Simulation summary

Crystal  Symmetry  Case  Functional  Result  experimental value
trigonal La<sub>2</sub>Mg<sub>3</sub>N<sub>4</sub>  P-3m1, trigonal  -  r²SCAN  crystallographic density D<sub>x</sub> 4.83 g/cm^3; decomposition energy ΔE<sub>d</sub> (compound minus competing phases) 197 meV/atom; cohesive energy of the solid 4.57 eV per atom  -
W5AuBi  P-4m2  -  r²SCAN  E<sub>form</sub> 0.07 eV per atom  -
orthorhombic ZnNbF<sub>6</sub>  Cmmm, orthorhombic  -  r²SCAN  crystallographic density D<sub>x</sub> 4.28 g/cm^3; decomposition energy ΔE<sub>d</sub> (compound minus competing phases) 78 meV/atom; cohesive energy of the solid 4.59 eV per atom  -
orthorhombic La<sub>2</sub>ScNiPt<sub>2</sub>C<sub>4</sub>  Pmm2, orthorhombic  -  r²SCAN  V/N 16.0 A^3/atom  -
monoclinic Ru<sub>3</sub>Se<sub>5</sub>F<sub>2</sub>  P2<sub>1</sub>, monoclinic  -  r²SCAN+rVV10  computed band gap 0.06 eV  -
orthorhombic Mo<sub>4</sub>Ir<sub>5</sub>Ge  Cmcm, orthorhombic  -  r²SCAN  net magnetic moment μ 0.00 μB/atom  -
zinc-blende gallium phosphide  F-43m, cubic  -  r²SCAN  crystallographic density D<sub>x</sub> 4.13 g/cm^3; decomposition energy ΔE<sub>d</sub> (compound minus competing phases) -459 meV/atom; cohesive energy of the solid 3.64 eV per atom  density 4.14 g/cm³ (zincblende, 300 K), cohesive energy 3.56 eV per atom (bulk 3D crystal)
monoclinic Zn<sub>2</sub>GeN<sub>2</sub>  Pm, monoclinic  -  r²SCAN  crystallographic density D<sub>x</sub> 6.26 g/cm^3; decomposition energy ΔE<sub>d</sub> (compound minus competing phases) 50 meV/atom; cohesive energy of the solid 3.50 eV per atom; density of states at the Fermi level 0.07 per eV per atom  -
tetragonal HfCr<sub>6</sub>Te  P4/mmm, tetragonal  double counting: fixed, bands: r2scan, kelvin: 600  r²SCAN+DMFT at 600 K with a fixed double counting  proportion of states on the magnetic ions at the poorer edge of the DMFT band gap, defined as 0 if the gap is absent or set by a broad band 0.00 %; site-averaged persistent magnetic moment μ_Cr in DMFT 0.38 Bohr magnetons  -
orthorhombic WReCo<sub>4</sub>B<sub>2</sub>  Amm2, orthorhombic  -  r²SCAN  largest site-resolved magnetic moment 0.86 Bohr magnetons; saturation magnetization 0.04 T; unsigned degree of spin polarisation at E<sub>F</sub> 4 %; energy of the lowest non-ferromagnetic order relative to the ferromagnetic state -12 meV per magnetic atom  -
monoclinic GaZr<sub>3</sub>N<sub>5</sub>  Cm, monoclinic  -  r²SCAN  crystallographic density D<sub>x</sub> 6.26 g/cm^3; decomposition energy ΔE<sub>d</sub> (compound minus competing phases) 51 meV/atom; cohesive energy of the solid 6.37 eV per atom; density of states at the Fermi level 0.03 per eV per atom  -
Cu2RuS3  Pc  -  r²SCAN+rVV10  net magnetic moment μ 0.00 μB/atom  -
triclinic Li<sub>2</sub>IrTeSe<sub>5</sub>  P-1, triclinic  -  r²SCAN  crystallographic density D<sub>x</sub> 6.17 g/cm^3; decomposition energy ΔE<sub>d</sub> (compound minus competing phases) 51 meV/atom; cohesive energy of the solid 3.38 eV per atom; density of states at the Fermi level 0.49 per eV per atom  -
triclinic KAl<sub>2</sub>SbO<sub>6</sub>  P1, triclinic  -  r²SCAN  V/N 11.7 A^3/atom  -
hexagonal Mn<sub>5</sub>Ge<sub>3</sub>C  P6<sub>3</sub>/mcm, hexagonal  -  r²SCAN  V/N 12.5 A^3/atom  -
trigonal Hf<sub>3</sub>V<sub>6</sub>MnAl<sub>2</sub>  P3m1, trigonal  -  r²SCAN  B<sub>0</sub> 102 GPa  -
hexagonal NaHgAs  P-62m, hexagonal  -  r²SCAN+rVV10  V/N 22.2 A^3/atom  -
tetragonal CaCoSi  P4/nmm, tetragonal  -  r²SCAN  V/N 18.2 A^3/atom  -
triclinic CdI<sub>2</sub>Cl<sub>3</sub>  P-1, triclinic  -  r²SCAN+rVV10  G 6 GPa; Young's modulus E 15 GPa  -
Ga2AlB3  P63/mmc  -  r²SCAN  crystallographic density D<sub>x</sub> 4.77 g/cm^3; decomposition energy ΔE<sub>d</sub> (compound minus competing phases) 404 meV/atom; cohesive energy of the solid 4.27 eV per atom; density of states at the Fermi level 0.27 per eV per atom  -
tetragonal TaReOs  I4mm, tetragonal  -  r²SCAN  G 135 GPa; Young's modulus E 354 GPa  -
trigonal Bi<sub>2</sub>InTe<sub>3</sub>  P-3m1, trigonal  -  r²SCAN+rVV10  crystallographic density D<sub>x</sub> 7.17 g/cm^3; decomposition energy ΔE<sub>d</sub> (compound minus competing phases) 4 meV/atom; cohesive energy of the solid 2.84 eV per atom; density of states at the Fermi level 0.01 per eV per atom  -
triclinic CoTa<sub>2</sub>O<sub>7</sub>  P1, triclinic  -  r²SCAN+U+rVV10  E<sub>form</sub> -2.36 eV per atom  -
Y3Mg2NbN6  C2/m  -  r²SCAN  G 121 GPa; Young's modulus E 295 GPa  -